Computed values

In4TeSe2S, ultrathin sheet by HSE06@PBE -> computed band gap 2.0 eV
AgNS2 (No. 44), at p = 4 GPa by r²SCAN+D3(BJ) -> longest distance from Ag to its first shell of neighbours 2.119 Å, change in volume -9.898 %